r2SCAN+rVV10 with HSE06 band edges run on AuSn (10-11) [P6₃/mmc]/KPrTe₂ (10-14) [R-3m] contact (remark: this method failed a lab check: a barrier's change between two metals on one substrate; 4f levels left out) finished: n-type barrier height = 0.58 eV, p-type barrier height = 1.02 eV
r2SCAN+rVV10 with HSE06 band edges run on Pm-3m ScPt3(110) on Ia-3 Gd2O3(110) (remark: this method failed a lab check: a barrier's change between two metals on one substrate; 4f levels left out) finished: n-type barrier height = 1.51 eV, p-type barrier height = 3.88 eV
r2SCAN+rVV10 with HSE06 band edges run on TaN (10-10) [P-6m2]/Te (10-10) [P3₁21] contact (remark: this method failed a lab check: a barrier's change between two metals on one substrate) finished: n-type barrier height = 0.52 eV, p-type barrier height = -0.11 eV
r2SCAN with HSE06 band edges run on ScCu₂Ga/BAs (110) interface (remark: this method failed its lab check) finished: n-type barrier height = 1.54 eV, p-type barrier height = 0.22 eV
r2SCAN+rVV10 with HSE06 band edges run on VTe₂/monolayer SnO (remark: this method failed a lab check: a barrier's change between two contacts, against spectra) finished: n-type barrier height = 2.51 eV, p-type barrier height = 1.478 eV
r2SCAN+rVV10 with HSE06 band edges run on HfN (100) [Fm-3m]/CaCl₂ (100) [Pnnm] contact (remark: this method failed a lab check: a barrier's change between two metals on one substrate) finished: n-type barrier height = 1.88 eV, p-type barrier height = 5.17 eV
r2SCAN with HSE06 band edges run on TaPd₂/Si (110) interface (remark: this method failed its lab check) finished: n-type barrier height = 0.55 eV, p-type barrier height = 0.57 eV
r2SCAN with HSE06 band edges run on Pd₃B/c-BN (001) interface (remark: this method failed its lab check) finished: n-type barrier height = 3.18 eV, p-type barrier height = 2.60 eV
r2SCAN with HSE06 band edges run on Zr₂Rh/AlGaAs₂ (001) interface (remark: this method failed its lab check) finished: n-type barrier height = 0.89 eV, p-type barrier height = 0.85 eV
r2SCAN+rVV10 with HSE06 band edges run on Fm-3m NiSi2(111) on Pbcn AlTaO4(010) (remark: this method failed a lab check: a barrier's change between two metals on one substrate) finished: n-type barrier height = 0.30 eV, p-type barrier height = 4.68 eV
HSE06 hybrid DFT run on Sn in place of Ge at the interface of NiGe(001) on Ge(001), 1.03×10¹⁴ per cm² (remark: the Fermi level reaches a band edge; an idealized interface; the same calculation in r2SCAN failed its lab check) finished: Schottky barrier height for electrons = 0.73 eV, barrier height for hole injection from the contact = 0.01 eV
r2SCAN+rVV10 with HSE06 band edges run on LaPd₃ (100) [Pm-3m]/MoO₃ (100) [Pnma] contact (remark: this method failed a lab check: a barrier's change between two metals on one substrate) finished: n-type barrier height = 0.23 eV, p-type barrier height = 2.98 eV